DFT results

r2SCAN+rVV10 run on CsCl-type RhAl(110) / one sheet of graphene / CsCl-type RhAl(110) junction, bottom→top, matched at 5:12:5 surface cells, ≤ 0.6% strain, relative twists 5° then 5° between adjacent close-packed rows, zigzag edge direction of the sheet (remark: an idealized interface) finished: net Bader charge per unit area of the lower RhAl = 0.2 e/nm², net Bader charge per area of the graphene = -0.3 e/nm², Bader net charge per unit area, upper RhAl = 0.2 e/nm²